Computed values

Se2Te [Cmmm, orthorhombic] was studied in r2SCAN+D3(BJ), where its formation energy equals 0.08 eV/atom. Within PET-MAD-S 1.6 (machine-learned potential), AlMoV4 [P4/mmm, tetragonal] is found to have a formation energy of -0.13 eV/atom. BeCdSe2 [Pna21] was studied in r2SCAN+D3(BJ) (remark: doubtful: it includes the strain energy of another functional's geometry), where its formation energy equals -0.81 eV/atom. Within HSE06, Br6CaLi2Pb [R3, rhombohedral] is found to have a formation energy of -1.67 eV/atom. AuCdCuGeTe4 [I-4, tetragonal] was studied in HSE06, where its formation energy equals -0.25 eV/atom. Ga2In3P4Sb [R3m, rhombohedral] was studied in optB88-vdW, where its formation energy equals -0.19 eV/atom. CoSi2WZr [I-4m2, tetragonal] was studied in HSE06 (remark: doubtful), where its formation energy equals -0.41 eV/atom. Measurements on GaP (F-43m) find a formation enthalpy of -101 kJ/mol. Within revTPSS, GaP [P4_2/mnm, tetragonal] (remark: doubtful: it includes the strain energy of another functional's geometry) is found to have a formation energy of -0.30 eV/atom.